| formula | space group | case | theory | remark | result |
|---|---|---|---|---|---|
| MoSeTe | P63mc | - | LDA (VWN) | - | directionally averaged hole effective mass (harmonic mean) 1.163 m0 |
| trigonal WMoSe2Te2 | No. 156 | +1.5% uniaxial strain along [11-20], other dimensions held | RPBE | - | theoretical band gap 0.56 eV |
| TaS4 | P4/mcc | - | SCAN | - | E_f -0.64 eV per atom |
| rhombohedral Ga3In2Sb5 | No. 160 | - | vdW-DF2 | - | E_f -0.14 eV per atom |
| tetragonal WRuN | No. 129 | - | PBEsol | - | volume per atom 11.3 Å³ per atom |
| orthorhombic MgZnSnO4 | No. 74 | - | SevenNet-0 (machine-learned potential) | - | incompressibility 134 GPa |
| Sb2STe2 | - | sheet | PBEsol | without LO-TO splitting | ω_max(Γ) 229 cm^-1 |
| tetragonal Pt5HgP | No. 123 | - | PBE | - | unit-cell parameter a 3.970 Å; c-axis lattice parameter 7.241 Å; density 17.56 g cm⁻³; avg. NN distance r_NN 2.548 Å; shortest Pt nearest-neighbour distance 2.445 Å; longest Pt bond length in the first coordination shell 2.958 Å |